DFT results

beta-PdCu | r2SCAN+SOC | DOS near E_F (about ±0.4 eV) 0.964 states/eV per atom
Sc2RuPd(110) slab in No. 123, 6.8 Å film | r2SCAN+SOC | WF 4.1 eV